First-principles data

Te2SeO7 [Pmn21] by HSE06+D3 → lattice thermal conductivity along a at 300 K by the Boltzmann equation in HSE06 1.49 W/(m K), lattice thermal conductivity along b at 300 K by the Boltzmann equation in HSE06 1.34 W/(m K), lattice thermal conductivity along c at 300 K by the Boltzmann equation in HSE06 2.29 W/(m K), share of the heat-carrying phonons' scattering that is by four-phonon collisions at 300 K by the Boltzmann equation in HSE06 14.9 %, lattice thermal conductivity in its best direction at 300 K by the Boltzmann equation in HSE06 2.29 W/(m K), free path beyond which half of the heat is carried at 300 K by the Boltzmann equation in HSE06 16.4 nm
jeppeite (potassium hexatitanate), gap: HSE06, wavelength: 589, thickness: 500 by r2SCAN with independent particles and HSE06's gap, at 589 nm → refractive index at 589 nm, if that lies below the direct gap 2.17, birefringence at 589 nm, if that lies below the direct gap 0.119
orthorhombic Sc₂InO [Cmcm, no. 63] by DFT (r2SCAN) → density 5.23 g/cm³, energy above competing phases 31 meV/atom, states at Fermi level 0.41 per eV per atom
orthorhombic K₂Sn₃O₇ [Pnma, no. 62] by Boltzmann equation in r2SCAN → share of the lattice thermal conductivity that is tunnelling between modes at 300 K by the Boltzmann equation in r2SCAN 6.20 %, mean width of the phonons, as a share of their frequency, in r2SCAN at 300 K 1.7 %